At the DFT (r2SCAN) level, Sr3TiFe2O9 (P4/mmm) (+0.8% uniaxial strain along [110]) shows a volume per atom of 11.6 Å3/atom.

At the DFT (r2SCAN) level, Zr4InGaC2 (R-3m) shows a density of 6.762 g cm⁻³, a mean nearest-neighbour distance of 2.492 Å, a lattice parameter a of 3.346 Å, a unit cell dimension c of 43.58 Å and a mean distance d_avg of the 3 nearest atoms from the Zr site of 2.304 Å.